PET-OMat-S (machine-learned potential) gives copper silicide (Cu8Si) [I4/mmm, #139] an E_f of -0.03 eV per atom.
PET-OMat-S (machine-learned potential) predicts that a Ga-on-Si substitution (site 1 of 4) in C1 Ge5 Si4 [Imm2, #44] (1 in 20) has a substitution energy E_sub of 0.06 eV.
SCAN+rVV10 predicts that Cu1 Sb1 Se3 Sn1 (110) [P2_1/m, #11] (10.7 Å film) (remark: doubtful: it includes the strain energy of another functional's geometry) has an E_surf of 0.29 J/m2.
r2SCAN gives As2 In5 P1 Sb2 (100) [Imm2, #44] (4.4 Å film) an E_vac − E_VBM of 5.24 eV.